DFT results

Crystal & Space group & Case & Theory & Remark & Result \\
\hline
amorphous GaZnO_x (Ga/Zn = 1/5) & - & O atom (bonded to 4 Zn; 2.63 Å from the defect) at an O vacancy holding one H (charge -1; as H on metal; the missing O was bonded to 4 Zn; nearest metals Zn at 1.6 Å, Zn at 1.8 Å, Zn at 2.1 Å, Zn at 2.3 Å and Zn at 3.1 Å) & r2SCAN & not checked against measurements; a learned potential made the glass; it may ionize in a larger cell; metals trap two of the electrons, and in HSE06 such forms are almost never as stable as charge +1; without the cell's charged background, about 0.2 eV higher per unit of positive charge; with the core hole its sign may differ & initial-state O 1s core-level shift (CLS) from the mean O binding energy in the defect-free film -0.16 eV; O 1s binding energy shift without final-state effects, relative to the same atom in the absence of the defect -0.20 eV \\
rutile tin(IV) oxide & P4₂/mnm & Au_Sn center, N↑ − N↓ equivalent to 1 μB at q = 0 and 2 μB at q = -1 & DD-r2SCAN & the spin is unsure & configuration-coordinate difference ΔQ between the q = 0 and q = -1 equilibrium geometries 1.80 amu^½ Å; maximum atomic displacement between charge states 0 and -1 0.14 Å \\
the second intermediate in the aqueous cleavage of the Si-Si bond of SiF2-Si on an edge of a ten-atom cage cut from silicon and capped with H, as on a (100) face (a cluster model of silicon) by OH⁻ with N(CH3)4⁺ & - & 3 further explicit waters, etchant at 1 mol/L, its parts already together, associative path; at this point: with the bond broken and a new group on the center & B3LYP-D4/C-PCM & - & Si–Si distance to the leaving group 4.219 Å; new Si–O bond length 1.622 Å; angle between the newly bound group and the leaving group at the reaction center 40 deg \\
monoclinic HfO2 & P21/c & Sr on Hf's site next to a vacancy of O, charge -1, spin 1/2, on the O site with 3 Hf at a mean 2.08 Å, about C1 symmetry, nucleus: Hf with 6 O at 2.05 to 2.18 Å, with the most spin & r2SCAN on HSE06 geometries & hardly checked against measurements for such a metal; the orbital term is left out, and may be large; the isotropic part lacks core polarization & ¹⁷⁷Hf isotropic hyperfine parameter a_iso 228 MHz; dipolar ¹⁷⁷Hf hyperfine coupling constant T (A∥ = a_iso + 2T) 13.6 MHz \\
Sc(CH3C(O)CHC(CH2)O)(acac) adsorbed on Sc/Si-terminated ScSi(010) (axes c < a < b) & - & acac: acetylacetonate & optB88-vdW//rev-vdW-DF2 & the same calculation in rev-vdW-DF2 missed its lab check & ΔE_form (ref. Sc(s), CH₄(g), H₂O(g), H₂(g)) 0.91 eV \\
α-cristobalite SiO2(101) with 4.9 single silanols per nm² & - & band of the skeletal bend at CH bonded to two C and Ir (mixed with the antisymmetric Ir-C stretch of CH bonded to two C and Ir; skeletal bend at Ir bonded to four C and O; the 4th highest in wavenumber of 4 such; one mode per cell) at the reacting site after the step O-H* + Ir(MeCp)(chd) → O-Ir(chd)* + MeCpH (chd = 1,3-cyclohexadiene), 1.6 nm² cell & PBEsol & such values missed their lab check in r2SCAN+rVV10; the product may have lower forms & harmonic frequency 442 cm-1 \\
a single Ti adatom on Al(111) under 1.5% of biaxial compression & - & - & r2SCAN+rVV10 & - & distance to the closest Al atom at the energetically most favorable site 2.59 Å; adatom height at the lowest-energy site, relative to the outermost atom of the clean surface 1.92 Å; adatom spin moment magnitude (Hirshfeld) at the preferred adsorption site 2.06 μB \\
amorphous GaZnO_x (Ga/Zn = 1/1) & - & O atom (bonded to 3 Ga at 1.86 to 1.99 Å), quenched, defect-free, sample ID 6 & r2SCAN & such values missed their lab check; a learned potential made the glass & nuclear quadrupole coupling constant C_Q of ¹⁷O 5.66 MHz; quadrupolar asymmetry parameter ηQ 0.45 \\
wurtzite aluminium nitride & P6₃mc & Nᵢ–Nᵢ center, charge -2, Cs symmetry, local vibrational mode: the 2nd highest of 2, an asymmetric N-N-Al stretch & r2SCAN & - & harmonic isotopic shift on replacing both ¹⁴N atoms of the defect with ¹⁵N -16.9 cm-1; ¹⁴N → ¹⁵N isotope shift of the harmonic frequency for an N atom 1.54 Å from the defect N atom -13.0 cm-1 \\
MoO₂Cl₂ adsorbed on CO-precovered Mo(110) with 7.1 CO per nm² & - & slab area 1.12 × 10⁻¹⁴ cm² per cell & rev-vdW-DF2 & it may split as it lands & Bader charge on the adsorbate (net) -2.04 e; adsorption-induced work function change -0.29 eV; largest harmonic frequency of the adsorbed species 529 cm-1 \\
Nb_2 on clean Ta-terminated θ-TaN(0001) & - & best structure from the search, no reaction with the substrate & PBEsol & the same calculation in r2SCAN+rVV10 missed its lab check & Eb/n relative to isolated adatoms (positive = attractive) 0.58 eV; E_detach (one atom to an isolated adatom) 1.15 eV; formation energy per metal atom (reference: bulk metal) 0.53 eV \\
hydroxylated MgO(111), with 13.1 bridging OH per nm² & - & reaction O-H* + Si2Cl6 → O-Si(SiCl3)Cl2* + HCl (first ligand exchange; SiCl3 = trichlorosilyl), 0.91 nm² cell & HSE06-D3(BJ)//r2SCAN+rVV10 & r2SCAN+rVV10 missed its lab check on barriers & forward activation energy Ea (from the initial state) 0.43 eV; ETS relative to the separated reactants -0.19 eV; Ea,rev from an intermediate 2.07 eV; overall barrier for reaction and desorption, taken as the largest uphill energy difference from any earlier to any later state 0.68 eV \\